Calculated properties

We ran DFT (PBEsol) on Co2NiSi6 (space group P-3m1) (at 4 GPa) and found that its volume is 12.3 Å³ per atom.